Calculated properties

isolated neutral Be–Tl atom pair, lowest electronic state found, spin-unrestricted by scalar-relativistic r²SCAN -> number of unpaired electrons (n_α − n_β) at r = 1 Å 3, number of unpaired electrons (n_α − n_β) at r = 1.1 Å 3, number of unpaired electrons (n_α − n_β) at r = 1.2 Å 3, number of unpaired electrons (n_α − n_β) at r = 1.3 Å 3, number of unpaired electrons (n_α − n_β) at r = 1.4 Å 3, number of unpaired electrons (n_α − n_β) at r = 1.5 Å 3
isolated neutral Cu–Xe atom pair, lowest electronic state found, spin-unrestricted by scalar-relativistic r²SCAN -> number of unpaired electrons (n_α − n_β) at r = 2.2 Å 1, number of unpaired electrons (n_α − n_β) at r = 2.4 Å 1, number of unpaired electrons (n_α − n_β) at r = 2.6 Å 1
an isolated pair of neutral Cu and Ge atoms, lowest electronic state found, spin-unrestricted by scalar-relativistic r²SCAN -> number of unpaired electrons (n_α − n_β) at r = 1.3 Å 3, number of unpaired electrons (n_α − n_β) at r = 1.4 Å 3, number of unpaired electrons (n_α − n_β) at r = 1.5 Å 1, number of unpaired electrons (n_α − n_β) at r = 1.6 Å 1, number of unpaired electrons (n_α − n_β) at r = 1.8 Å 1, number of unpaired electrons (n_α − n_β) at r = 2 Å 1
isolated neutral Co–As atom pair, lowest electronic state found, spin-unrestricted by scalar-relativistic LDA (remark: unlike r2SCAN's) -> number of unpaired electrons (n_α − n_β) at r = 0.4 Å 0.00, number of unpaired electrons (n_α − n_β) at r = 0.45 Å 0.00, number of unpaired electrons (n_α − n_β) at r = 1.2 Å 0.00, number of unpaired electrons (n_α − n_β) at r = 1.6 Å 0.00, number of unpaired electrons (n_α − n_β) at r = 1.8 Å 0.00, number of unpaired electrons (n_α − n_β) at r = 2 Å 2
isolated neutral Na–Cl atom pair, lowest electronic state found, spin-unrestricted by scalar-relativistic CCSD(T) (remark: unlike r2SCAN's) -> number of unpaired electrons (n_α − n_β) at r = 0.125 Å 2, number of unpaired electrons (n_α − n_β) at r = 0.15 Å 2, number of unpaired electrons (n_α − n_β) at r = 0.2 Å 2, number of unpaired electrons (n_α − n_β) at r = 0.25 Å 2, number of unpaired electrons (n_α − n_β) at r = 0.3 Å 2, number of unpaired electrons (n_α − n_β) at r = 0.45 Å 0.00
isolated neutral Cu–Lu atom pair, lowest electronic state found, spin-unrestricted by scalar-relativistic PBE0 (remark: unlike r2SCAN's) -> number of unpaired electrons (n_α − n_β) at r = 1.8 Å 0.00
isolated neutral H–Ar atom pair, lowest electronic state found, spin-unrestricted by scalar-relativistic r²SCAN -> number of unpaired electrons (n_α − n_β) at r = 2 Å 1, number of unpaired electrons (n_α − n_β) at r = 2.2 Å 1, number of unpaired electrons (n_α − n_β) at r = 2.4 Å 1, number of unpaired electrons (n_α − n_β) at r = 2.6 Å 1
isolated neutral S–Os atom pair, lowest electronic state found, spin-unrestricted by scalar-relativistic r²SCAN -> number of unpaired electrons (n_α − n_β) at r = 0.7 Å 2, number of unpaired electrons (n_α − n_β) at r = 0.8 Å 2, number of unpaired electrons (n_α − n_β) at r = 0.9 Å 2, number of unpaired electrons (n_α − n_β) at r = 1 Å 2, number of unpaired electrons (n_α − n_β) at r = 1.1 Å 2, number of unpaired electrons (n_α − n_β) at r = 1.2 Å 0.00
an isolated pair of neutral Ti and W atoms, lowest electronic state found, spin-unrestricted by scalar-relativistic r²SCAN -> number of unpaired electrons (n_α − n_β) at r = 0.7 Å 0.00, number of unpaired electrons (n_α − n_β) at r = 0.8 Å 0.00, number of unpaired electrons (n_α − n_β) at r = 0.9 Å 0.00, number of unpaired electrons (n_α − n_β) at r = 1 Å 0.00, number of unpaired electrons (n_α − n_β) at r = 1.1 Å 0.00, number of unpaired electrons (n_α − n_β) at r = 1.2 Å 0.00
an isolated pair of neutral Cl and W atoms, lowest electronic state found, spin-unrestricted by scalar-relativistic r²SCAN -> number of unpaired electrons (n_α − n_β) at r = 0.7 Å 3, number of unpaired electrons (n_α − n_β) at r = 0.8 Å 3, number of unpaired electrons (n_α − n_β) at r = 0.9 Å 1, number of unpaired electrons (n_α − n_β) at r = 1 Å 1, number of unpaired electrons (n_α − n_β) at r = 1.1 Å 1, number of unpaired electrons (n_α − n_β) at r = 1.2 Å 1
isolated neutral Zn–Hg atom pair, lowest electronic state found, spin-unrestricted by scalar-relativistic r²SCAN -> number of unpaired electrons (n_α − n_β) at r = 0.8 Å 2, number of unpaired electrons (n_α − n_β) at r = 0.9 Å 2, number of unpaired electrons (n_α − n_β) at r = 1 Å 2, number of unpaired electrons (n_α − n_β) at r = 1.1 Å 2, number of unpaired electrons (n_α − n_β) at r = 1.2 Å 2, number of unpaired electrons (n_α − n_β) at r = 1.3 Å 2
isolated neutral V–La atom pair, lowest electronic state found, spin-unrestricted by scalar-relativistic PBE0 (remark: unlike r2SCAN's) -> number of unpaired electrons (n_α − n_β) at r = 1.3 Å 2, number of unpaired electrons (n_α − n_β) at r = 1.4 Å 2, number of unpaired electrons (n_α − n_β) at r = 1.5 Å 2, number of unpaired electrons (n_α − n_β) at r = 1.6 Å 2, number of unpaired electrons (n_α − n_β) at r = 1.8 Å 2